Calculated properties

When the reaction [C5H7O2]* + Mo(C6H6)2 → [C5H7O2]Mo(C6H6)* + C6H6 at a full inhibitor layer of acetylacetone (enol) (bound by Hacac → C5H7O2* + ½ H2; 2.7 per nm²) on bare W(110) (1.48 nm² cell, gas at 10 Pa) is calculated with transition-state theory on rev-vdW-DF2//r2SCAN+rVV10 (remark: not checked against measurements; a spectator ligand has slipped on or left its metal; a structure isn't fully relaxed; from a constrained structure, not a true saddle; with estimated vibrations), the log10(net TOF / s⁻¹) at 150 °C, without competing reactions is -18.2, the log10(net TOF / s⁻¹) at 250 °C, without competing reactions is -14.9 and the log10(net TOF / s⁻¹) at 350 °C, without competing reactions is -12.5.